the reaction MoO2I2(g) + 2 H2(g) → Mo(s) + I2(g) + 2 H2O(g) was studied in CCSD(T) with measured sublimation enthalpies, where its enthalpy of reaction at 298 K equals -0.32 eV.

Within ωB97M(2) with measured sublimation enthalpies and rev-vdW-DF2's formation energy of the solid, the reaction Ni(tmeda)Cl2(g) + 5/2 AlH(CH3)2(g) → NiAl(s) + 5/6 Al(CH3)3(g) + 2/3 AlCl3(g) + tmeda(g) + 5/2 CH4(g) (tmeda: tetramethylethylenediamine) (remark: the same calculation in ωB97M-V missed its lab check) is found to have an enthalpy of reaction at 298 K of -4.41 eV.

Within ωB97M(2) with measured sublimation enthalpies, the reaction of Rh(CH₂CHCH₂)₃ vapor with 9 equiv of O₂ gas yielding solid rhodium, 9 equiv of CO₂ gas and 15/2 equiv of H₂ gas (remark: the same calculation in ωB97M-V missed its lab check) is found to have an enthalpy of reaction at 298 K of -38.34 eV.

the reaction Sc(N(CH3)2)3(g) + 3 Al(CH3)3(g) → Al3Sc(s) + 3 CH3NCH2(g) + 3 C2H6(g) + 3 CH4(g) was studied in ωB97M(2) with measured sublimation enthalpies and rev-vdW-DF2's formation energy of the solid (remark: the same calculation in ωB97M-V missed its lab check), where its enthalpy of reaction at 298 K equals -0.99 eV.

Within CCSD(T) with measured sublimation enthalpies and rev-vdW-DF2's formation energy of the solid, the reaction MoF6(g) + 7/2 SiH4(g) → MoSi2(s) + 3/2 SiF4(g) + 7 H2(g) is found to have an enthalpy of reaction at 298 K of -11.29 eV.

the reaction Ir(EtCp)(chd)(g) + 9/2 CH3CH(CH3)OH(g) → Ir(s) + 9/2 CH3C(CH3)O(g) + 13/2 C2H4(g) (chd: 1,3-cyclohexadiene) was studied in ωB97M(2) with measured sublimation enthalpies (remark: the same calculation in ωB97M-V missed its lab check), where its enthalpy of reaction at 298 K equals 5.14 eV.

Within CCSD(T) with measured sublimation enthalpies, the reaction Ru(acac)2(CO)2(g) + 18 N2O(g) → Ru(s) + 12 CO2(g) + 7 H2(g) + 18 N2(g) (acac: acetylacetonate) is found to have an enthalpy of reaction at 298 K of -53.45 eV.

the reaction Ta(N(CH3)2)5(g) + 2 SiHCl3(g) → TaSi2(s) + 5 HCN(g) + 1/2 H2(g) + 5 CH4(g) + 6 HCl(g) was studied in ωB97M-V with measured sublimation enthalpies and rev-vdW-DF2's formation energy of the solid (remark: this method missed its lab check), where its enthalpy of reaction at 298 K equals 8.49 eV.